DFT results

At the r²SCAN level, the 57Fe Mössbauer parameters of Fe2ScOsO8 (space group Cmmm) shows a Fe isomer shift relative to α-Fe of 0.45 mm/s, an iron quadrupole splitting Δ of 0.31 mm/s, an EFG Vzz (Fe) of 1.85 ×10²¹ V/m², a η of the EFG at Fe of 0.06 and a local spin moment inside the Fe sphere of 3.71 μB. At the r²SCAN level, the 57Fe Mössbauer spectrum of SrFeF5 (space group Immm) shows a Fe isomer shift relative to α-Fe of 0.56 mm/s, an iron quadrupole splitting Δ of -1.07 mm/s, an EFG Vzz (Fe) of -6.00 ×10²¹ V/m², a η of the EFG at Fe of 0.69 and a local spin moment inside the Fe sphere of 3.98 μB.